methylated amorphous SiO2 (a model of SiOCH), with 2.8 Si-CH3 and 1.4 OH per nm², reaction O-H* + MoO2Cl2 → O-MoO2Cl* + HCl at a full inhibitor layer of bis(dimethylamino)dimethylsilane (bound by SiMe2(NMe2)2 + H* → SiC4H12N* + C2H7N; 0.7 per nm²), 1.45 nm² cell by r2SCAN+rVV10 (remark: one patch of a glass that a learned potential made; the slab may have a lower form) → H–Cl distance between the reacting atoms in the transition state 1.45 Å, Mo–O distance between the reacting atoms in the transition state 2.02 Å, O–H distance between the reacting atoms in the transition state 1.32 Å, Mo–Cl distance between the reacting atoms in the transition state 2.78 Å